First-principles data

Q: What does r2SCAN meta-GGA give for the (10-10) surface of TiN (space group P63/mmc) (5.0 Å film) (remark: doubtful: it includes the strain energy of another functional's geometry)?
A: The surface energy per unit area is 2.2 J/m².

Task: estimate the MACE-MPA-0 (machine-learned potential) result for orthorhombic Cd$_{2}$O$_{4}$Sn(010) (slab thickness = 10.0 Å).
Answer: surface energy per unit area 0.8 J/m²

Task: estimate the DFT (PBEsol) result for Pb$_{3}$Se$_{2}$SnTe$_{2}$(100) (space group C2/m) (slab thickness = 14.4 Å).
Answer: surface energy per unit area 0.4 J/m²

Task: estimate the DFT (PBE) result for N$_{2}$RuZr(11$\bar{2}$0) (space group R$\bar{3}$m) (slab thickness = 8.3 Å).
Answer: surface energy per unit area 2.8 J/m²

Task: estimate the DFT (PBEsol) result for GeSnTe$_{2}$(010) (space group Cm) (slab thickness = 8.6 Å).
Answer: surface energy per unit area 0.3 J/m²

Q: What does SCAN give for rock-salt OZn(110) (slab thickness = 15.1 Å) (remark: doubtful: it includes the strain energy of another functional's geometry)?
A: The surface energy per unit area is 1.8 J/m².

Q: What does MEAM (force field) give for CoCu(100) (space group C2/m) (slab thickness = 16.5 Å)?
A: The surface energy per unit area is 1.4 J/m².

Q: What does DFT (PBEsol) give for PtZnZr$_{4}$(100) (space group C2/m) (slab thickness = 5.4 Å)?
A: The surface energy per unit area is 2.2 J/m².